First-principles data

compound & space group & system & method & remark & result & measured \\
\hline
Pb$_{3}$S$_{4}$Sn & P4/mmm & iodine substitutional on sulfur (next to 6 Pb), 12.5% I & DFT-PBE & - & lattice constant a 4.322 Å; length of lattice vector c 12.10 Å; average distance from the impurity site to the 6 nearest atoms 3.167 Å; change in cell volume per atom 6.131 % & - \\
(001)-oriented B1 CHf surface & - & 4.6 Å film & DFT-PBE & - & γ$_{surf}$ 1.84 J/m^2 & CHf (phase not stated): mean surface energy = 2.13 J/m² (1723 K, multiphase equilibrium) \\
(100)-oriented HfSeSi surface & P4/nmm & 5.3 Å film & revPBE & doubtful: it includes the strain energy of another functional's geometry & γ$_{surf}$ 1.77 J/m^2 & - \\
(10$\bar{1}$0)-oriented CsNiCl3-type Br$_{3}$CdCs surface & - & 13.2 Å film & HSE06@PBE & - & E$_{vac}$ − E$_{CBM}$ 2.36 eV & - \\
Ba$_{2}$H$_{6}$Pt & Cmce & - & DFT-PBE & doubtful: it includes the strain energy of another functional's geometry & ΔE$_{f}$ -0.56 eV atom⁻¹ & - \\
GeBi2Te4 & R-3m & sheet, 2 layers & HSEsol & - & ionization potential 5.28 eV & - \\
(10$\bar{1}$0)-oriented HfO$_{6}$Ta$_{2}$ surface & P$\bar{3}$m1 & 12.6 Å film & RPBE & - & N(E) within ~0.2 eV of E$_{F}$ 0.373 states/eV per atom & - \\
(100)-oriented ordered Zr$_{0.5}$Ti$_{0.5}$O$_{2}$ surface & P2$_{1}$ & 9.7 Å film & MACE-MPA-0 (machine-learned potential) & - & γ$_{surf}$ 1.00 J/m^2 & - \\
Al$_{3}$Co$_{2}$Ir & P$\bar{3}$m1 & - & SCAN & doubtful & N(E) within ~0.4 eV of E$_{F}$ 0.344 states/eV per atom & - \\
(100)-oriented AsMn surface & Pnma & 10.8 Å film & DFT-PBE & - & total magnetic moment per atom 1.23 μB per atom & - \\
(100)-oriented CSiTi$_{2}$ surface & P2$_{1}$/m & 9.3 Å film & DFT-PBE & - & calculated band-gap energy 0.00 eV & - \\
AlAs$_{3}$Ga$_{2}$ & P3m1 & - & DFT-PBE & - & lattice constant a 4.072 Å; length of lattice vector c 9.966 Å & - \\
CSi$_{4}$Sn & P2/c & - & DFT-PBEsol & - & ΔE$_{f}$ 0.25 eV atom⁻¹ & - \\
(100)-oriented BiIO$_{2}$Sr surface & Cmcm & 8.8 Å film & r2SCAN+D3(BJ) & - & E$_{vac}$ − E$_{CBM}$ 4.38 eV & - \\
Mo$_{3}$S$_{2}$Se$_{4}$ & - & atomically thin sheet & DFT-PBE & doubtful: the cell and its end members may not have kept one structure & ΔE$_{mix}$ vs. isostructural 2D MoSe$_{2}$ and 2D MoS$_{2}$ -1.876 meV atom⁻¹ & - \\
(100)-oriented O$_{2}$Si surface & Pna2$_{1}$ & 10.3 Å film & hybrid DFT (HSE06) & - & ionization potential 8.07 eV & O2Si (amorphous): ionisation energy = 9.4 eV \\